Task: estimate the SOGGA result for Zr₃TiAu₄In₈ [#139].
Answer: density of states within about 0.4 eV of the Fermi level 0.440 states/eV per atom and energy of mixing from TiAuIn2 and ZrAuIn2 in the P4/mmm structure 4.231 meV/atom

Task: estimate the DFT-PBEsol result for Hf₃CoGe₂ [#62].
Answer: density of states within about 0.4 eV of the Fermi level 0.643 states/eV per atom, shear modulus (Hill average) 70.91 GPa, Young's modulus (Hill average) 183.1 GPa, Poisson's ratio (Hill average) 0.291, longitudinal speed of sound in a polycrystal 4.510 km/s and transverse speed of sound in a polycrystal 2.450 km/s